formula & space group & functional & mean atomic volume [Å³ per atom] \\
\hline
HgZn3S2Se2 & Cm & r²SCAN & 22.6 \\